Computed values

[PET-MAD-S 1.6 (machine-learned potential)] AlB3As4 (space group R3m): V/N = 15.8 Å^3/atom
[MACE-MPA-0 (machine-learned potential)] Cr8Ru (space group I4/mmm): heat of formation = 0.07 eV per atom
[vdW-DF-C09] TiMoN (space group P4/nmm), neutral Ti vacancy defect, 24-atom supercell, referenced to the pure elements (remark: doubtful: it includes the strain energy of another functional's geometry): formation enthalpy = 4.69 eV
[DFT-r2SCAN] (100)-oriented RbNa2NiO2 surface (space group I4/mmm), thickness t = 4.6 Å: magnetization M = 0.17 μ_B/atom
[TASK] (11-20)-oriented PbCd2STe2 surface (space group P3m1), thickness t = 4.7 Å: conduction band minimum below the vacuum level = 2.39 eV
[DFT-HSE06] SmSeO3Cl (space group Pnma): calculated gap between the highest occupied and lowest unoccupied levels = 3.852 eV, largest local spin magnetic moment μ_spin = 4.873 Bohr magnetons
[PBEsol+DMFT] (100)-oriented RuFeIr3 surface (space group C2/m), thickness t = 9.7 Å: largest lasting magnetic moment of any d shell in the paramagnetic regime = 2.019 Bohr magnetons, maximum short-time (τ = 0) d-shell moment = 2.534 Bohr magnetons
[MS-B86bl] ordered Mg0.5Zn0.5Sc2O4 (space group R3m), neutral Sc vacancy defect (6-fold site), 28-atom supercell, referenced to the pure elements (remark: doubtful: it includes the strain energy of another functional's geometry): formation enthalpy = 12.29 eV
[DFT (LDA)] Cd5SSe4 (space group Immm), (100) surface, 5.9 Å film (remark: doubtful: it includes the strain energy of another functional's geometry): specific surface energy = 0.82 J m⁻²
[DFT-r2SCAN] Ni2Pd4Ge3 (space group Amm2): heat of formation = -0.36 eV per atom
[MS-PBEl] Hf2WSi2 (space group P4/mbm): DOS within ~0.2 eV of E_F = 0.285 states/eV per atom
[r2SCAN+D4] BaGa4O7 (space group C2/c) (remark: doubtful: it includes the strain energy of another functional's geometry): heat of formation = -2.33 eV per atom
[r2SCAN+rVV10] MnAuO3 (space group P2_1/m) (remark: not the ground state): average electron effective mass = 1.30 m₀
[DFT-PBEsol] TaW2B6 (space group R-3m): V/N = 8.8 Å^3/atom
[PET-OMat-S (machine-learned potential)] Sc2SbTe (space group R3m), (11-20) surface, 4.0 Å film: specific surface energy = 0.65 J m⁻²
[DFT-r2SCAN] BaRh2Zn2 (space group I4/mmm), Sr replacing Ba, 1 in every 5 substituted: DOS within ~0.4 eV of E_F = 0.486 states/eV per atom
[DFT-HSE06] TlCoB2O6 (space group R-3): calculated width of the largest electronic gap close to E_F = 3.757 eV, calculated gap between the highest occupied and lowest unoccupied levels = 3.757 eV
[PBEsol+U] indium gallium zinc oxide (space group R3m), Mn replacing Ga, 1 in every 4 substituted: total spin magnetic moment of the cell = 4 Bohr magnetons, largest local spin magnetic moment μ_spin = 3.839 Bohr magnetons
[rMS-RPBEl] (110)-oriented MgPdAuZn surface (space group F-43m), thickness t = 11.1 Å (remark: doubtful): DOS within ~0.2 eV of E_F = 0.360 states/eV per atom
[DFT-r2SCAN] ordered In0.75Ga0.25N (space group P3m1), O replacing N (site 2 of 4), 1 in every 16 substituted: calculated gap between the highest occupied and lowest unoccupied levels = 0.000 eV
[r2SCAN+rVV10] ordered Cr3Sn0.75Si0.25 (space group Fm-3): DOS within ~0.4 eV of E_F = 0.836 states/eV per atom, mixing energy relative to Cr3Si and Cr3Sn in the Pm-3n structure = 5.254 meV per atom
[DFT-PBEsol] Sc2Ni6B (space group Fm-3m), (111) surface, 8.6 Å film: work function Φ = 4.49 eV
[DFT-HSE06] (10-11)-oriented Mg2Rh3Ge2 surface (space group R-3m), thickness t = 7.2 Å (remark: doubtful): DOS within ~0.2 eV of E_F = 0.455 states/eV per atom
[DFT-r2SCAN] (101)-oriented Nb2VSi2 surface (space group P4/mbm), thickness t = 12.4 Å: DOS within ~0.2 eV of E_F = 0.625 states/eV per atom
[DFT-HSE06] double perovskite Ca2AlNbO6: heat of formation = -3.10 eV per atom
[TM] SnZnSSe, Br replacing Se in a sheet, 25% Br substitution (remark: doubtful): total spin magnetic moment of the cell = 0.125 Bohr magnetons, largest local spin magnetic moment μ_spin = 0.016 Bohr magnetons
[DFT-HSE06] Pt2Cu (space group P3m1), Ag replacing Pt (site 1 of 4), 1 in every 24 substituted: DOS within ~0.4 eV of E_F = 0.499 states/eV per atom
[DFT-PBEsol] (110)-oriented Sc2SiSe surface (space group Cmcm), thickness t = 7.6 Å: DOS within ~0.2 eV of E_F = 0.808 states/eV per atom
[AM05] Cs2PbTe2 (space group C2/c), I replacing Te, 1 in every 12 substituted: calculated gap between the highest occupied and lowest unoccupied levels = 0.311 eV
[DFT-HSE06] Pd7In (space group I4/mmm), (100) surface, 3.9 Å film (remark: doubtful: it includes the strain energy of another functional's geometry): specific surface energy = 1.45 J m⁻²
[PET-MAD-S 1.6 (machine-learned potential)] ScHf2Pt2 (space group P4/mbm), neutral Pt vacancy, 30-atom cell, from the pure elements: formation enthalpy = 2.66 eV
[DFT (LDA)] ordered WSSe0.5Te0.5 (space group P3m1), As replacing Te (site 2 of 2), 1 in every 6 substituted: calculated gap between the highest occupied and lowest unoccupied levels = 0.000 eV